{"compound": "trigonal Bi4SiSe7", "space_group": "P-3m1, No. 164", "system": "negative charge carriers (e⁻)", "method": "r2SCAN+SOC", "remark": "The undoped crystal's own electrons and holes change the coefficient by 10 μV/K or more up to 10¹⁸ per cm³ at 300 K, up to 10¹⁹ at 600 K and up to 10²⁰ at 900 K, and the second set's often at heavier doping and lower temperature too. Those values hang on the gap, and on giving electrons and holes the same relaxation time. r2SCAN usually makes a gap too narrow. HSE06 gives these bands a gap of 0.22 eV", "maximum power factor per unit relaxation time (PF/τ) at room temperature [×10¹⁰ W/(m K² s)]": 1.7, "maximum power factor per unit relaxation time (PF/τ) at 600 K [×10¹⁰ W/(m K² s)]": 5.5, "maximum power factor per unit relaxation time (PF/τ) at 900 K [×10¹⁰ W/(m K² s)]": 15}
{"compound": "hexagonal InYSeS", "space_group": "P-6m2, No. 187", "system": "hole-type charge carriers", "method": "r2SCAN+SOC", "remark": "The undoped crystal's own electrons and holes change the coefficient by 10 μV/K or more up to 10¹⁸ per cm³ at 900 K, and the second set's often at heavier doping and lower temperature too. Those values hang on the gap, and on giving electrons and holes the same relaxation time. r2SCAN usually makes a gap too narrow. HSE06 gives these bands a gap of 1.16 eV", "maximum power factor per unit relaxation time (PF/τ) at 900 K [×10¹⁰ W/(m K² s)]": 11}
{"compound": "orthorhombic SrYO4B", "space_group": "Pnma, No. 62", "system": "hole-type charge carriers", "method": "r2SCAN+SOC", "maximum power factor per unit relaxation time (PF/τ) at 900 K [×10¹⁰ W/(m K² s)]": 19}
{"compound": "alpha-KNO3", "space_group": "Pnma", "system": "holes", "method": "HSE06+SOC", "remark": "The holes are so heavy that they may hop rather than move in bands, which the calculation assumes", "maximum power factor per unit relaxation time (PF/τ) at 600 K [×10¹⁰ W/(m K² s)]": 17}
{"compound": "orthorhombic SnMgBaSb2", "space_group": "Cmc21, No. 36", "system": "hole-type charge carriers", "method": "r2SCAN+SOC", "remark": "The undoped crystal's own electrons and holes change the coefficient by 10 μV/K or more up to 10²¹ per cm³ at 300 K, up to 10²¹ at 600 K and up to 10²¹ at 900 K, and the second set's often at heavier doping and lower temperature too. Those values, of which some even have their sign reversed, hang on the overlap, and on giving electrons and holes the same relaxation time. r2SCAN can close a real gap. HSE06 gives these bands no gap", "maximum power factor per unit relaxation time (PF/τ) at room temperature [×10¹⁰ W/(m K² s)]": 0.28}
{"compound": "monoclinic Sr3P14", "space_group": "P21/c, No. 14", "system": "hole-type charge carriers", "method": "HSE06+SOC", "maximum power factor per unit relaxation time (PF/τ) at room temperature [×10¹⁰ W/(m K² s)]": 15, "maximum power factor per unit relaxation time (PF/τ) at 600 K [×10¹⁰ W/(m K² s)]": 22, "maximum power factor per unit relaxation time (PF/τ) at 900 K [×10¹⁰ W/(m K² s)]": 25}
{"compound": "tetragonal AuCu2SbS4", "space_group": "I-42m, No. 121", "system": "negative charge carriers (e⁻)", "method": "HSE06+SOC", "maximum power factor per unit relaxation time (PF/τ) at room temperature [×10¹⁰ W/(m K² s)]": 4.1, "maximum power factor per unit relaxation time (PF/τ) at 600 K [×10¹⁰ W/(m K² s)]": 13, "maximum power factor per unit relaxation time (PF/τ) at 900 K [×10¹⁰ W/(m K² s)]": 22}
{"compound": "quartz-type boron phosphate", "space_group": "P3121, No. 152", "system": "hole-type charge carriers", "method": "r2SCAN+SOC", "maximum power factor per unit relaxation time (PF/τ) at 600 K [×10¹⁰ W/(m K² s)]": 28, "maximum power factor per unit relaxation time (PF/τ) at 900 K [×10¹⁰ W/(m K² s)]": 29}
{"compound": "NaNbSe2", "space_group": "P63/mmc", "system": "holes", "method": "r2SCAN+SOC", "remark": "The undoped crystal's own electrons and holes change the coefficient by 10 μV/K or more up to 10¹⁸ per cm³ at 600 K and up to 10¹⁹ at 900 K, and the second set's often at heavier doping and lower temperature too. Those values hang on the gap, and on giving electrons and holes the same relaxation time. r2SCAN usually makes a gap too narrow. HSE06 gives these bands a gap of 0.97 eV", "max. power factor/τ (Seebeck magnitude ≥ 100 μV/K, T = 600 K) [×10¹⁰ W/(m K² s)]": 24}
{"compound": "hexagonal Al5C3N", "space_group": "P63/mmc, No. 194", "system": "hole-type charge carriers", "method": "HSE06+SOC", "maximum power factor per unit relaxation time (PF/τ) at room temperature [×10¹⁰ W/(m K² s)]": 11, "maximum power factor per unit relaxation time (PF/τ) at 600 K [×10¹⁰ W/(m K² s)]": 36, "maximum power factor per unit relaxation time (PF/τ) at 900 K [×10¹⁰ W/(m K² s)]": 59}
{"compound": "monoclinic Ba2SiP2", "space_group": "P21/c, No. 14", "system": "hole-type charge carriers", "method": "r2SCAN+SOC", "remark": "The undoped crystal's own electrons and holes change the coefficient by 10 μV/K or more up to 10¹⁸ per cm³ at 600 K and up to 10¹⁹ at 900 K, and the second set's often at heavier doping and lower temperature too. Those values, of which some even have their sign reversed, hang on the gap, and on giving electrons and holes the same relaxation time. r2SCAN usually makes a gap too narrow. HSE06 gives these bands a gap of 0.80 eV", "maximum power factor per unit relaxation time (PF/τ) at room temperature [×10¹⁰ W/(m K² s)]": 3.9}
{"compound": "14H-silicon carbide", "system": "negative charge carriers (e⁻)", "method": "HSE06+SOC", "max. power factor/τ (Seebeck magnitude ≥ 100 μV/K, T = 300 K) [×10¹⁰ W/(m K² s)]": 6.5}